the gas-phase reaction Al(CH3CH(CH2)CH3)2(N(CH3)2) → Al(CH3CH(CH2)CH2)(CH3CH(CH2)CH3) + HN(CH3)2 was studied in optB88-vdW//PBE0-D3(BJ) (remark: not checked against measurements), where its ΔrH(298 K) equals 192.1 kJ mol⁻¹.
atomic nitrogen adsorbed on iridium (111) was studied in RPBE//rev-vdW-DF2 (remark: the same calculation in rev-vdW-DF2 missed its lab check), where its energy of formation from NH3(g) and H2(g) equals 0.91 eV.